{"compound": "tetragonal SnTe2", "space_group": "I4/mmm", "system": "119Sn Mössbauer effect", "method": "r²SCAN+rVV10", "isomer shift against CaSnO3 or SnO2 (Sn) [mm/s]": 3.34, "quadrupole splitting (Sn) [mm/s]": 0.21, "field gradient Vzz (Sn) [×10²¹ V/m²]": -2.53, "field gradient's asymmetry (Sn)": 0.00}
{"compound": "orthorhombic Ba3SnAs3", "space_group": "Pnma", "system": "119Sn Mössbauer effect", "method": "r²SCAN+rVV10", "isomer shift against CaSnO3 or SnO2 (Sn) [mm/s]": 2.20, "quadrupole splitting (Sn) [mm/s]": 0.77, "field gradient Vzz (Sn) [×10²¹ V/m²]": -9.12, "field gradient's asymmetry (Sn)": 0.33}
{"compound": "monoclinic K2Sc2SnO6", "space_group": "C2/m", "system": "119Sn Mössbauer effect", "method": "r2SCAN", "isomer shift against CaSnO3 or SnO2 (Sn) [mm/s]": 0.21, "quadrupole splitting (Sn) [mm/s]": -0.57, "field gradient Vzz (Sn) [×10²¹ V/m²]": 6.76, "field gradient's asymmetry (Sn)": 0.36}
{"compound": "Ba2SrSn2", "space_group": "P4/mbm", "system": "119Sn Mössbauer spectrum", "method": "r2SCAN", "isomer shift against CaSnO3 or SnO2 (Sn) [mm/s]": 2.00, "quadrupole splitting (Sn) [mm/s]": -0.91, "field gradient Vzz (Sn) [×10²¹ V/m²]": 10.3, "field gradient's asymmetry (Sn)": 0.60}
{"compound": "Heusler Co2VSn", "system": "119Sn Mössbauer effect", "method": "r2SCAN", "isomer shift against CaSnO3 or SnO2 (Sn) [mm/s]": 1.12, "quadrupole splitting (Sn) [mm/s]": 0.00}
{"compound": "rhombohedral La7SnCl12", "space_group": "R-3", "system": "119Sn Mössbauer effect", "method": "r²SCAN+rVV10", "isomer shift against CaSnO3 or SnO2 (Sn) [mm/s]": 1.87, "quadrupole splitting (Sn) [mm/s]": -0.43, "field gradient Vzz (Sn) [×10²¹ V/m²]": 5.15, "field gradient's asymmetry (Sn)": 0.00}
{"compound": "triclinic ordered K2Sn0.5Si0.5Se3", "space_group": "P1", "system": "119Sn Mössbauer effect", "method": "r²SCAN+rVV10", "isomer shift against CaSnO3 or SnO2 (Sn) [mm/s]": 1.49, "quadrupole splitting (Sn) [mm/s]": 1.11, "field gradient Vzz (Sn) [×10²¹ V/m²]": -11.9, "field gradient's asymmetry (Sn)": 0.89}
{"compound": "orthorhombic SnBi3", "space_group": "Pmm2", "system": "119Sn Mössbauer effect", "method": "r²SCAN+rVV10", "isomer shift against CaSnO3 or SnO2 (Sn) [mm/s]": 2.62, "quadrupole splitting (Sn) [mm/s]": -0.35, "field gradient Vzz (Sn) [×10²¹ V/m²]": 4.11, "field gradient's asymmetry (Sn)": 0.41}
{"compound": "rhombohedral Na4MnSn3S8", "space_group": "R-3m", "system": "119Sn Mössbauer effect", "method": "r2SCAN", "isomer shift against CaSnO3 or SnO2 (Sn) [mm/s]": 2.20, "quadrupole splitting (Sn) [mm/s]": -0.35, "field gradient Vzz (Sn) [×10²¹ V/m²]": 4.17, "field gradient's asymmetry (Sn)": 0.21}
{"compound": "tetragonal Ba2Pd4SnAs3", "space_group": "P-4m2", "system": "119Sn Mössbauer effect", "method": "r2SCAN", "isomer shift against CaSnO3 or SnO2 (Sn) [mm/s]": 2.20, "quadrupole splitting (Sn) [mm/s]": 1.71, "field gradient Vzz (Sn) [×10²¹ V/m²]": -20.6, "field gradient's asymmetry (Sn)": 0.00}
{"compound": "monoclinic Tl3NpSn2S6", "space_group": "C2/m", "system": "119Sn Mössbauer effect", "method": "r²SCAN+rVV10", "isomer shift against CaSnO3 or SnO2 (Sn) [mm/s]": 3.33, "quadrupole splitting (Sn) [mm/s]": 0.06, "field gradient Vzz (Sn) [×10²¹ V/m²]": -0.63, "field gradient's asymmetry (Sn)": 0.61}
{"compound": "tetragonal Zr5SnP2", "space_group": "I4/mcm", "system": "119Sn Mössbauer effect", "method": "r2SCAN", "isomer shift against CaSnO3 or SnO2 (Sn) [mm/s]": 1.60, "quadrupole splitting (Sn) [mm/s]": -0.24, "field gradient Vzz (Sn) [×10²¹ V/m²]": 2.92, "field gradient's asymmetry (Sn)": 0.00}